Simulation summary

- Al$_2$NiCo (P2$_1$): EAM (force field) lowest optical phonon at the zone centre (negative if imaginary) 127.8 cm⁻¹
- KAlF4 (I-4m2), (100) surface, 7.3 Å film: DFT-PBE (remark: doubtful) shortest distance between two atoms 1.690 Å
- HfTi$_3$CN$_3$ (R3m), neutral vacant Hf site (VHf), 32-atom cell, from the pure elements: DFT-r2SCAN defect formation energy 4.68 eV
- WSSe, neutral vacant W site (VW) in a sheet, 36-atom cell: DFT-r2SCAN (remark: doubtful) ionization energy 5.06 eV
- GaB$_2$As$_3$ (P3m1), C-on-B substitution (CB) (site 1 of 2), 1 in 8: DFT-PBEsol (remark: doubtful) net spin moment of the cell 0.328 μB, largest spin moment on one atom 0.045 μB
- alpha-PtO$_2$ (P$\bar{3}$m1), free-standing 2D crystal, 4 layers: PBE0@PBE electron affinity 4.86 eV
- ordered Sn$_{0.5}$Ge$_{0.5}$Si$_2$N$_4$ (R3m), neutral vacant N site (VN) (next to 1 Ge and 3 Si), 28-atom cell: DFT-PBE (remark: doubtful) net spin moment of the cell 0.136 μB, largest spin moment on one atom 0.013 μB
- rock-salt BaTe: DFT-PBE calculated smallest direct gap 1.981 eV